crystal, symmetry, case, theory, result
trigonal CrAgCs2Cl6, P-3m1, "+2% strain along [11-20], no Poisson relaxation", PBE, mean nearest-neighbour distance 2.675 angstrom; shortest Cl–neighbor distance in the first coordination shell 2.384 angstrom; maximum first-shell Cl–neighbour separation r_max 2.387 angstrom
cubic HgPd3C, Pm-3m, -, PBE, mean density of states in a window of roughly ±0.2 eV centred on EF 0.711 states/eV per atom; G_VRH 24.39 GPa; polycrystalline Young's modulus (Hill) 69.73 GPa; second-order elastic constant C11 228.7 GPa; second-order elastic constant C12 132.8 GPa; second-order elastic constant C44 14.95 GPa